Within HSEsol, ordered Rb0.5K2.5As(11-20) surface (P3m1, no. 156) (11.5 Å film) is found to have a calculated band gap of 0.38 eV.
the dysprosium tungsten boride DyWB4 (Pbam, no. 55) was studied in r2SCAN meta-GGA, where its calculated band gap equals 0.00 eV.
Within DFT-LDA, a (1 0 0)-oriented surface of Ca-Mg-Bi compound CaMgBi (I4/mmm, no. 139) (4.5 Å film) is found to have a calculated band gap of 0.16 eV.
Within HISS, Cs2TeCl4Br2(1 0 0) surface (I4/mmm, no. 139) (15.1 Å film) is found to have a calculated band gap of 3.46 eV.
Within GGA-PBEsol, Cu2Ge3O8(1 1 0) surface (C2/m, no. 12) (9.7 Å film) (remark: not the ground state; doubtful: two programs disagree under PBEsol) is found to have a calculated band gap of 0.20 eV.
A (1 1 0)-oriented surface of cesium gold bromide Cs3Au2Br (P4/mmm, no. 123) (11.9 Å film) was studied in DFT-LDA, where its calculated band gap equals 1.94 eV.
Within r2SCAN meta-GGA, a 2D sheet of PdNb2S2Se4 (C2/m, no. 12) (1 layer) is found to have a calculated band gap of 0.00 eV.
Within HSE06 hybrid DFT, a (1 1 1)-oriented surface of Ca-Rh compound Ca8Rh (Fm-3m, no. 225) (19.1 Å film) is found to have a calculated band gap of 0.00 eV.
The (001) surface of Ru4Ni (Immm) (13.1 Å film) was studied in vdW-DF-cx, where its calculated band gap equals 0.00 eV.
A (1 0 0)-oriented surface of ytterbium ruthenium silicide YbRu2Si2 (I4/mmm, no. 139) (6.2 Å film) was studied in r²SCAN+rVV10 (remark: 4f levels left out), where its calculated band gap equals 0.00 eV.
ordered InP0.8As0.2(1 0 0) surface (I-4, no. 82) (18.7 Å film) was studied in HLE16, where its calculated band gap equals 1.11 eV.
Within HSE06 hybrid DFT, the V-Zn-Cd-Ga compound VZn2CdGa3 (C2/m, no. 12) is found to have a calculated band gap of 0.00 eV.
A (1 0 0)-oriented surface of Ca-Rh-Ga compound CaRhGa3 (I4mm, no. 107) (12.6 Å film) was studied in OFR2, where its calculated band gap equals 0.00 eV.
Within HSE06 hybrid DFT, La4SnPbO10 (P2/m) is found to have a calculated band gap of 2.79 eV.
Within HSE06 hybrid DFT, the (100) surface of Hf2TiMoSi2 (P21/m) (13.8 Å film) is found to have a calculated band gap of 0.00 eV.
Within GGA-PBEsol, a (10-11)-oriented surface of Mn-Ga compound Mn3Ga4 (R-3m, no. 166) (3.5 Å film) is found to have a calculated band gap of 0.00 eV.